Calculated properties

## ordered Sn₀.₅Ge₃.₅C (I4̄m2, no. 119), +1.5% uniaxial strain parallel to [100]
LDA results
remark: doubtful
density of states N(E) averaged over approximately EF ± 0.2 eV: 0.160 states/eV per atom

## ScNb₂Al₄ (I4/mmm, no. 139), using the LuNb₂Al₄ cell parameters
r2SCAN results
density of states N(E) averaged over approximately EF ± 0.2 eV: 0.413 states/eV per atom

## Hf2ZrNiSi4 (Pmm2)
MS-PBEl results
density of states N(E) averaged over approximately EF ± 0.2 eV: 0.355 states/eV per atom

## CoRu2Sb (Fm-3m), +1% biaxial strain in the (111) plane
PBEsol results
density of states N(E) averaged over approximately EF ± 0.2 eV: 1.058 states/eV per atom
⟨vF⟩: 2.105 10⁵ m/s
spin polarization near the Fermi level: -41.01 %
maximum atom-resolved spin moment: 1.796 μ_B
MAE per atom (> 0 for easy axis): -0.015 meV/atom
E_MCA/V (easy axis positive): -0.166 MJ/m³

## Mo2GaC MAX phase (P63/mmc), -2.4% uniaxial strain along [0001]
PBEsol results
density of states N(E) averaged over approximately EF ± 0.2 eV: 0.556 states/eV per atom
ΔE vs. the undeformed cell: 3.309 meV/atom
σ_uniaxial (tensile > 0): -3.720 GPa

## ZrNiSi₃ (Cmmm, no. 65)
r²SCAN+rVV10 results
density of states N(E) averaged over approximately EF ± 0.2 eV: 0.187 states/eV per atom

## cubic perovskite BaNbO₃ (Pm3̄m, no. 221), (110) plane strained biaxially by +2%
rMS-RPBEl results
density of states N(E) averaged over approximately EF ± 0.2 eV: 0.266 states/eV per atom
ΔE vs. the undeformed cell: 9.354 meV/atom
avg. in-plane stress (+ = tension): 5.575 GPa

## MgCd₂SnO₄ (Imm2, no. 44)
LDA results
density of states N(E) averaged over approximately EF ± 0.2 eV: 0.028 states/eV per atom